Calculated properties

Formula & Case & Method & Remark & Result \\
\hline
InGaZnO$_4$:Tl (R3m, 25% substitution on the Zn site, [Tl] = 3.1×10²¹ cm⁻³) & crystal with Ga and Zn in separate layers, periodic array of neutral dopants, at the undoped r2SCAN lattice, no spin-orbit coupling & HSE06 on r²SCAN geometries & not checked against measurements & calculated undoped host band gap 2.996 eV \\
P63mc AlN containing 1.3×10²¹ cm⁻³ of Sb_N substitutional defects (2.78% of N sites) & periodic array of neutral dopants, at the undoped r2SCAN lattice, no spin-orbit coupling & LAK on r²SCAN geometries & not checked against measurements & calculated undoped host band gap 5.365 eV \\
Sb-site-doped AlSb (F-43m) with 5.4×10²⁰ Si atoms per cm³ (3.12% of that sublattice) & periodic array of neutral dopants, at the undoped r2SCAN+rVV10 lattice, no spin-orbit coupling & DFT (r2SCAN) & not checked against measurements & calculated undoped host band gap 1.469 eV \\
heavily zinc-doped 4H-SiC (P6_3mc) with 1.56% silicon-site substitution (7.6×10²⁰ cm⁻³) & periodic array of neutral dopants, site beside 4 C (hexagonal), at the undoped r2SCAN lattice, site symmetry 3m, no spin-orbit coupling & TASK on r²SCAN geometries & not checked against measurements & calculated undoped host band gap 2.955 eV \\
GaP (F-43m) with O on 6.25% of the P sites (1.5×10²¹ cm⁻³) & periodic array of neutral dopants, at the undoped r2SCAN lattice, no spin-orbit coupling & HSE06 on r²SCAN geometries & not checked against measurements & calculated undoped host band gap 2.263 eV; calculated Δ(E$_C$ − E$_V$) on doping for the host-like band edges 0.244 eV \\
InGaZnO4 (R3m) with S on 2.78% of the O sites (1.4×10²¹ cm⁻³) & crystal with Ga and Zn in separate layers, periodic array of neutral dopants, site beside 1 Ga and 3 Zn, at the undoped r2SCAN lattice, site symmetry m, no spin-orbit coupling & HSE06 on r²SCAN geometries & not checked against measurements & calculated undoped host band gap 2.995 eV \\
Ge:Mg (Fd-3m, 3.12 at.% substitutional, N_Mg = 1.4×10²¹ cm⁻³) & periodic array of neutral dopants, at the undoped r2SCAN lattice, no spin-orbit coupling, conduction band edge taken at L & HSE06 on r²SCAN geometries & not checked against measurements; the band edge that is followed isn't the host's outermost in this method & calculated undoped host band gap 0.733 eV \\